| Crystal | Space group | Functional | Result |
|---|---|---|---|
| SrAgMnTe₃ | P2₁/m | r2SCAN+rVV10 | zz component of the Ag electric-field-gradient tensor in its principal axis system 1.01 ×10²¹ V/m²; asymmetry parameter η of the Ag EFG tensor 0.54; zz component of the Sr electric-field-gradient tensor in its principal axis system 2.35 ×10²¹ V/m²; asymmetry parameter η of the Sr EFG tensor 0.83; magnitude of e²qQ/h at the Sr site 17.3 MHz; Sr NQR frequency ν_NQR (highest line) 2.72 MHz |
| C15H14N2OSe | P-1 | r2SCAN+rVV10 | zz component of the O electric-field-gradient tensor in its principal axis system 17.2 ×10²¹ V/m²; asymmetry parameter η of the O EFG tensor 0.72; magnitude of e²qQ/h at the O site 10.6 MHz; O NQR frequency ν_NQR (highest line) 2.95 MHz; zz component of the Se electric-field-gradient tensor in its principal axis system 56.0 ×10²¹ V/m²; asymmetry parameter η of the Se EFG tensor 0.33 |
| sodium tetraphenylboron | I-42m | r2SCAN+rVV10 | zz component of the Na electric-field-gradient tensor in its principal axis system -0.73 ×10²¹ V/m²; asymmetry parameter η of the Na EFG tensor 0.00; magnitude of e²qQ/h at the Na site 1.84 MHz; Na NQR frequency ν_NQR (highest line) 0.921 MHz; zz component of the B electric-field-gradient tensor in its principal axis system 0.089 ×10²¹ V/m²; asymmetry parameter η of the B EFG tensor 0.00 |
| V₆NiPt | Pm-3 | DFT (r2SCAN) | zz component of the V electric-field-gradient tensor in its principal axis system 1.95 ×10²¹ V/m²; asymmetry parameter η of the V EFG tensor 0.82; magnitude of e²qQ/h at the V site 2.45 MHz; V NQR frequency ν_NQR (highest line) 0.488 MHz; zz component of the Ni electric-field-gradient tensor in its principal axis system 0.27 ×10²¹ V/m²; asymmetry parameter η of the Ni EFG tensor 0.71 |